Simulation summary

DD-r2SCAN predicts that Ge on B's site in cubic BAs (space group F-43m) (in its lowest form at each charge) (remark: not checked against measurements) has a relaxation volume (charge 0) of 15.5 Å³, a slope of the formation energy with tensile biaxial strain in the (001) plane (charge 0) of -216 meV/% and a slope of the formation energy with tensile strain under uniaxial stress along [110] (charge 0) of -106 meV/%.
harmonic transition-state theory on optB88-vdW//rev-vdW-DF2 gives the reaction Ru(cymene)(chd)* → Ru(cymene)* + chd* on Ru(0001) precovered with 3.8 NH per nm² (1.59 nm² cell, chd: 1,3-cyclohexadiene, cymene: p-cymene) (remark: the same calculation in rev-vdW-DF2 missed its lab check on clean surfaces' barriers; the path may rise further; only an estimate, as no saddle converged; may be too fast, as any rise to the separated fragments isn't counted) a log10 of the forward rate constant in s⁻¹ (200 °C) of -1.1, a log10 of the forward rate constant in s⁻¹ (300 °C) of 1.3 and a log10 of the forward rate constant in s⁻¹ (400 °C) of 3.0.